amorphous InGaZnO4 (cooled at 3 K/ps), O atom (bonded to 1 In and 2 Ga; 3.58 Å from the defect) at interstitial H (charge -1; as H on metal; nearest metals Ga at 1.7 Å, Zn at 1.9 Å, Ga at 2.4 Å, Ga at 2.6 Å and Ga at 3.2 Å) by LAK on r2SCAN geometries (remark: such values missed their lab check; a learned potential made the glass; usually not the lowest form at this charge) => quadrupole coupling C_Q of ¹⁷O 5.57 MHz